Computed values

* adsorbate-free Ta (110) facet, surface Ta atom (bonded to 10 Ta, and to 2 C and Ru of the adsorbate; 0.1 Å above the adsorbate-free surface's top heavy atom) beside the adsorbed product of the step Ru(dmbd)(CO)3 → Ru(dmbd)(CO)2* + CO* (dmbd = 2,3-dimethylbutadiene), adsorbed at a surface density of 0.81 × 10¹⁴ per cm²: RPBE ΔSCF on r2SCAN+rVV10 geometries (remark: its lab check passed, but had no case like this; the product may have lower forms) Fermi-referenced Ta 4f7/2 XPS binding energy calibrated to a single measured peak 22.25 eV, Ta 4f7/2 binding energy shift relative to the substrate peak 0.68 eV
* distorted form of the adsorbate-free c-TaN(100) surface, surface Ta atom (bonded to 5 N, and to Si of the adsorbate; 0.5 Å below the adsorbate-free surface's top heavy atom; one of 2 alike) beside reacted Si2H6 (split into 2 × SiH3 (on Ta)), adsorbed at a surface density of 0.65 × 10¹⁴ per cm²: PBEsol ΔSCF on r2SCAN+rVV10 geometries (remark: its lab check passed, but had no case like this; the thin slab distorts; the surface is metastable, as it has a lower form; the slab is probably too thin, so it may be 0.4 eV off; its calibration, in a metal, may not carry over; other products may be lower) Fermi-referenced Ta 4f7/2 XPS binding energy calibrated to a single measured peak 23.43 eV
* Si(100)-p(2×2) (clean, buckled dimers), Ta atom (bonded to 5 N) of intact adsorbed Ta(NMe2)5, adsorbed at a surface density of 0.85 × 10¹⁴ per cm²: PBEsol ΔSCF on r2SCAN+rVV10 geometries (remark: its lab check passed, but had no case like this; partly dissociated, with a bond stretched by over 18%; its calibration, in a metal, may not carry over; at best metastable, as a reacted form is lower; less sure, as electrons probably drifted into a level that the hole pulls down; less sure for a transition metal in a compound) Ta 4f7/2 XPS binding energy referred to the vacuum level of the surface before adsorption and calibrated to a single measured peak 30.24 eV
* (101) face of alpha-cristobalite SiO₂ carrying 4.9 hydroxyls per square nanometre as single silanols, Ta atom (in C6H21HfN3O4Ta; bonded to 4 O, and to 2 O of the surface) of the adsorbed product of the step Ta-O-H* + Hf(NMe2)4 → Ta-O-Hf(NMe2)3* + HNMe2 (earlier: TaCl5 binds at O-H and loses Cl as HCl, then H2O replaces the grafted group's Cl with OH, releasing HCl (four times)), adsorbed at a surface density of 0.61 × 10¹⁴ per cm²: PBEsol ΔSCF on r2SCAN+rVV10 geometries (remark: its lab check passed, but had no case like this; its calibration, in a metal, may not carry over; the product may have lower forms; less sure, as electrons probably drifted into a level that the hole pulls down; less sure for a transition metal in a compound) Ta 4f7/2 XPS binding energy referred to the vacuum level of the surface before adsorption and calibrated to a single measured peak 31.19 eV
* hydroxylated (001) face of monoclinic-phase HfO₂ bearing 7.6 bridging OH groups per square nanometer, Ta atom (in Cl4Ta; bonded to 4 Cl, and to 2 O of the surface) of the adsorbed product of the step O-H* + TaCl5 → O-TaCl4* + HCl, adsorbed at a surface density of 0.95 × 10¹⁴ per cm²: r2SCAN ΔSCF on r2SCAN+rVV10 geometries (remark: its lab check passed, but had no case like this; its calibration, in a metal, may not carry over; the product may have lower forms; less sure for a transition metal in a compound) Ta 4f7/2 XPS binding energy referred to the vacuum level of the surface before adsorption and calibrated to a single measured peak 31.65 eV
* amorphous Ta₂O₅ with 4.7 OH groups/nm²: r2SCAN ΔSCF on r2SCAN+rVV10 geometries (remark: its lab check passed, but had no case like this; one small patch, and a learned potential made the glass; the surface is metastable, as it has a lower form; its calibration, in a metal, may not carry over) Ta 4f7/2 core-electron binding energy (CEBE) in the slab interior at ~6 Å depth, referred to vacuum and anchored to one measured line 31.09 eV
* hydroxylated α-Al2O3(0001), with 15.3 bridging OH per nm², Ta atom (in C8H24N4Ta; bonded to 4 N, and to O of the surface) of the adsorbed product of the step O-H* + Ta(NMe2)5 → O-Ta(NMe2)4* + HNMe2, coverage 0.73 per nm²: HSE06 ΔSCF on r2SCAN+rVV10 geometries (remark: its lab check passed, but had no case like this; its calibration, in a metal, may not carry over; the product may have lower forms; less sure for a transition metal in a compound) Ta 4f7/2 XPS binding energy referred to the vacuum level of the surface before adsorption and calibrated to a single measured peak 28.91 eV
* NH₂- and NH-covered beta-phase Si₃N₄(0001) (6.0 and 6.0 per nm², respectively), Ta atom (in Cl4H5HfN3Ta; bonded to 2 N and 4 Cl) of the adsorbed product of the step Hf-N-H* + TaCl5 → Hf-N-TaCl4* + HCl (earlier: HfCl4 binds at N-H and loses Cl as HCl, then NH3 replaces the grafted group's Cl with NH2, releasing HCl (three times)), adsorbed at a surface density of 0.67 × 10¹⁴ per cm²: r2SCAN ΔSCF on r2SCAN+rVV10 geometries (remark: its lab check passed, but had no case like this; its calibration, in a metal, may not carry over; the product may have lower forms; less sure for a transition metal in a compound) Ta 4f7/2 XPS binding energy referred to the vacuum level of the surface before adsorption and calibrated to a single measured peak 29.44 eV
* bare RuAl(110), Ta atom (bonded to 5 N, and to 2 Al of the surface) of intact adsorbed Ta(NMe2)5, coverage 1.00 per nm²: RPBE ΔSCF on r2SCAN+rVV10 geometries (remark: its lab check passed, but had no case like this; its calibration, in a metal, may not carry over; at best metastable, as a reacted form is lower; less sure for a transition metal in a compound) Fermi-referenced Ta 4f7/2 XPS binding energy calibrated to a single measured peak 24.16 eV
* amorphous InGaZnO₄ with 6.9 OH groups/nm², Ta atom (in Cl4Ta; bonded to 4 Cl, and to 2 O of the surface) of reacted TaCl5 (split into Cl4Ta (on In and O) and Cl (on Ga)), adsorbed at a surface density of 0.86 × 10¹⁴ per cm²: PBEsol ΔSCF on r2SCAN+rVV10 geometries (remark: its lab check passed, but had no case like this; one small patch, and a learned potential made the glass; the surface is metastable, as it has a lower form; its calibration, in a metal, may not carry over; other products may be lower; less sure for a transition metal in a compound) Ta 4f7/2 XPS binding energy referred to the vacuum level of the surface before adsorption and calibrated to a single measured peak 30.67 eV
* gaseous tantalum pentabromide (TaBr5), Ta atom (bonded to 5 Br), isolated molecule: RPBE ΔSCF on r2SCAN+rVV10 geometries (remark: its lab check passed, but lacked some of these elements; its calibration, in a metal, may not carry over; less sure for a transition metal in a compound) Ta 4f7/2 binding energy (referenced to the vacuum level, calibrated to one measured line) 32.58 eV
* Ir(111)-(2×2)-O (θ = 1/4, fcc sites), Ta atom (bonded to 5 Cl, and to O of the surface) of intact adsorbed TaCl5, adsorbed at a surface density of 0.98 × 10¹⁴ per cm²: r2SCAN ΔSCF on r2SCAN+rVV10 geometries (remark: its lab check passed, but had no case like this; its calibration, in a metal, may not carry over; at best metastable, as a reacted form is lower; a bond of the surface opens; less sure for a transition metal in a compound) Fermi-referenced Ta 4f7/2 XPS binding energy calibrated to a single measured peak 24.90 eV